Calculated properties

1. LaPdZnAl2 (Imm2): r2SCAN interband ε2 (0.5 eV) 60, interband ε2 (0.75 eV) 53, interband ε2 (1 eV) 45, interband ε2 (1.25 eV) 27, interband ε2 (1.5 eV) 21, interband ε2 (2 eV) 15
2. Ba2CuAs3 (Fmmm): r²SCAN+rVV10 interband ε2 (0.5 eV) 33, interband ε2 (0.75 eV) 16, interband ε2 (1 eV) 14, interband ε2 (1.25 eV) 8.7, interband ε2 (1.5 eV) 8.2, interband ε2 (2 eV) 11
3. Rb4NaZn3F12 (Im-3m): r2SCAN interband ε2 (0.5 eV) 1.0, interband ε2 (0.75 eV) 0.18, interband ε2 (1 eV) 0.15, interband ε2 (1.25 eV) 0.63, interband ε2 (1.5 eV) 0.42, interband ε2 (2 eV) 0.16
4. CaNiCu2Ga4 (R-3m): r2SCAN interband ε2 (3 eV) 14, interband ε2 (5 eV) 7.8
5. MgAu3Zn2 (P4/mmm): r2SCAN interband ε2 (0.5 eV) 35, interband ε2 (0.75 eV) 52, interband ε2 (1 eV) 30, interband ε2 (1.25 eV) 17, interband ε2 (1.5 eV) 14, interband ε2 (2 eV) 21
6. CuAu2ZnGa (P21/m): r2SCAN interband ε2 (3 eV) 9.9, interband ε2 (5 eV) 4.6
7. Y2Ir3PdSi4 (P-4m2): r2SCAN interband ε2 (3 eV) 8.0, interband ε2 (5 eV) 8.2
8. Zr3AuS (Cmcm): r2SCAN interband ε2 (0.5 eV) 64, interband ε2 (0.75 eV) 36, interband ε2 (1 eV) 32, interband ε2 (1.25 eV) 31, interband ε2 (1.5 eV) 28, interband ε2 (2 eV) 19